{"compound": "Hf₅ZrN₆", "space_group": "P6̄m2", "method": "DFT-r2SCAN", "cell parameter a [Å]": 3.142, "lattice parameter c [Å]": 16.28, "ρ_calc [g/cm^3]": 12.73, "mean nearest-neighbor separation [Å]": 2.260, "min. N–1NN distance [Å]": 2.251, "distance from nitrogen to the furthest atom in its first coordination sphere [Å]": 2.290}
{"compound": "HfZr3O8", "space_group": "I-42m", "system": "-0.75% biaxial strain in the (110) plane", "method": "DFT-PBEsol", "remark": "doubtful", "hole eff. mass (directional harmonic avg.) [mₑ]": 1.601}
{"compound": "Sr₂CeSnO₆", "space_group": "P4/mmm", "method": "DFT-PBEsol", "calculated lowest direct band-gap energy E_dir [eV]": 2.455}
{"compound": "CuSe", "space_group": "Fm3̄m", "method": "revTPSS", "ΔHf [eV per atom]": 0.0, "experiment": "CuSe (P63/mmc): formation enthalpy -39.5 kJ/mol (298 K)"}
{"compound": "HgZn3S4", "space_group": "P3m1", "method": "PET-OMat-S+D3(BJ) (machine-learned potential)", "lowest ω_opt(Γ) (< 0 if imaginary) [1/cm]": 31.05}
{"compound": "TaO₂F", "space_group": "P4/mmm", "method": "rSCAN", "V/N [A^3/atom]": 15}
{"compound": "LaCrTeO₆", "space_group": "P3̄1c", "method": "SCAN", "net magnetization [μB per atom]": 0.3}
{"compound": "ordered BaHf₀.₂₅Zr₀.₂₅Ti₀.₅O₃", "space_group": "Amm2", "system": "+2% biaxial strain in the (100) plane, other dimensions held", "method": "DFT-PBE", "mean nearest-neighbor separation [Å]": 2.160, "min. Zr–1NN distance [Å]": 2.097, "distance from zirconium to the furthest atom in its first coordination sphere [Å]": 2.210}
{"compound": "SrVGe3O9", "space_group": "P-6c2", "method": "DFT-r2SCAN", "net magnetization [μB per atom]": 0.0}
{"compound": "Pt₂NiIn", "space_group": "C2/m", "method": "DFT-PBE", "N(E) within ~0.2 eV of EF [states/eV per atom]": 0.723, "average electron speed at the Fermi level [10⁵ m/s]": 4.093}
{"compound": "Co₃Fe", "space_group": "Pm3̄m", "method": "WC", "V/N [A^3/atom]": 11}
{"compound": "D022 VAl3", "space_group": "I4/mmm", "system": "+3.6% biaxial strain in the (001) plane, other dimensions held", "method": "DFT-PBEsol", "calculated energy band gap [eV]": 0.0}
{"compound": "GaSbBN₃", "space_group": "P3m1", "system": "on the lattice of GaAlBN3", "method": "rev-vdW-DF2", "mean nearest-neighbor separation [Å]": 1.858, "average nearest-neighbor distance at the 3-coordinate Sb site [Å]": 2.085}
{"compound": "Mo₃Al₈", "space_group": "C2/m", "system": "-2% uniaxial strain along [010]", "method": "DFT-PBEsol", "N(E) within ~0.4 eV of EF [states/eV per atom]": 0.219, "strain energy Es [meV atom⁻¹]": 3.749, "uniaxial stress (tension positive) [GPa]": -4.044}
{"compound": "ordered ZrS₀.₅Se₁.₅", "system": "2D sheet, on the lattice of Sn2SSe3", "method": "MS2", "remark": "doubtful", "ionization potential (IP) [eV]": 6.0}
{"compound": "CoAuCu₂Sn₄", "space_group": "P2/m", "system": "-3% biaxial strain in the (001) plane, other dimensions held", "method": "SCAN", "N(E) within ~0.2 eV of EF [states/eV per atom]": 0.409}